Computed values

osmium (0001) on gallium oxide (010) (β-gallia type) | r2SCAN+rVV10 with HSE06 band edges | electron Schottky barrier: 1.13 eV
Pbcn Mo2C(111) on Fm-3m RbBr(100) | r2SCAN+rVV10 (remark: this method failed a lab check: work of separation) | interface separation energy: 0.664 J m⁻²